First-principles data

InGaZnO₄ in the amorphous phase, O atom (bonded to 1 In, 1 Ga and 1 Zn; 3.90 Å from the defect) at interstitial H (charge +1; as a hydroxyl; nearest metals Zn at 2.2 Å, Ga at 2.3 Å, In at 2.4 Å, In at 2.6 Å and Zn at 2.7 Å) | r2SCAN meta-GGA (remark: such values missed their lab check; a learned potential made the glass) | NQCC C_Q for ¹⁷O: 3.54 MHz | quadrupole asymmetry parameter η: 0.69